TaN(001)/m-HfO2(001)/TaN(001) stack, Ta atom (bonded to 6 N at 2.17 to 2.38 Å and 1 Ta at 2.82 Å; 4.3 Å into the electrode from the electrode's outer plane) in a stack by PBEsol ΔSCF on r2SCAN geometries (remark: atoms' shifts narrowly missed their lab check; one small model of the interface; the stack has a lower, rebuilt form) -> Ta 4f core-level shift relative to the free TaF5 molecule (solid BE from E_F, molecular BE from E_vac) -11.45 eV, Ta 4f chemical shift from the mean binding energy in the electrode interior 0.06 eV, initial-state shift ΔE_B of the Ta 4f level relative to its mean in the interior of the electrode 0.06 eV, final-state term of ΔE_B(Ta 4f) relative to the mean E_B in the electrode interior 0.00 eV